Formula; Space group; Case; Theory; Remark; Electron affinity [eV]; measured
ZrSiO4; I41/amd; (110) surface, 9.3 Å film; HSE06@PBE; -; 2.60; -
ZnSiN2; P3m1; (11-20) face, 9.1 Å thick; PBEsol+D3(BJ); -; 4.09; -
B2Te5; I4/m; (100) face, 7.6 Å thick; revPBE; -; 3.91; -
ordered Cd0.5Zn0.5S; P3m1; (11-20) face, 7.9 Å thick; PBEsol; -; 4.01; -
α-quartz SiO2; P3221; (0001) surface, 5.5 Å film; HSE06@PBE; -; 4.37; SiO2 (amorphous): electron affinity = 0.9 eV (298 K)
CdHgTe2; R3m; (11-20) surface, 7.0 Å film; HSE06; -; 3.82; -
Ta2O5; Pmmn; (010) face, 13.1 Å thick; r2SCAN; -; 4.36; Ta2O5 (phase not stated): electron affinity = 3.3 eV
ordered CaCl1.5Br0.5; P-6m2; (11-20) face, 7.1 Å thick; PBE0@PBE; -; 1.45; -
Al3P2As; P3m1; (11-20) face, 7.9 Å thick; RPBE+D3; -; 4.19; -
In6P5As; Cm; (010) face, 12.5 Å thick; PBE; -; 4.20; -
ordered AlP0.5As0.5; P3m1; (11-20) face, 11.9 Å thick; PBE+D2; -; 3.87; -
layered hexagonal AlN; -; (11-20) face, 6.6 Å thick; HSE06@PBE; -; 2.50; AlN (phase not stated): electron affinity = 1.9 eV (clean surface, approximate)
TiS2; I-42d; (110) face, 9.6 Å thick; r2SCAN; doubtful: the cells may differ in a second way, such as a distortion that only some of them made, so their differences needn't come from the stated change; 5.29; -
ordered GaTe0.5Se0.5; R3m; 2D sheet, number of layers: 1; HSE06@PBE; doubtful; 3.54; -
MgCdSe2; P3m1; (11-20) surface, 8.6 Å film; PBE; -; 4.03; -
ordered ZnS0.8Te0.2; I-4m2; (100) face, 5.9 Å thick; HSE06; -; 3.27; -
AlBN2; P3m1; (11-20) face, 10.0 Å thick; r2SCAN; -; 2.21; -
WMoS2Te2; Cm; sheet, 1 layer; LDA; -; 4.06; -
K3GaP2; C2/c; (110) face, 7.3 Å thick; HSE06@PBE; -; 2.18; -
CdZnSeTe; R3m; (11-20) surface, 4.4 Å film; WC; -; 3.23; -
trigonal LiNbO3; -; (11-20) face, 7.6 Å thick; LDA; -; 4.74; LiNbO3 (R3c): electron affinity = 1.5 eV
TeS3; Im-3m; (111) face, 4.8 Å thick; PBEsol; -; 5.86; -
ordered Mg0.5Zn0.5O; R-3m; (11-20) face, 9.0 Å thick; HSE06@PBE; -; 3.35; -
In5As3Sb2; R3m; (11-20) surface, 8.9 Å film; PBE+D3(BJ); -; 3.94; -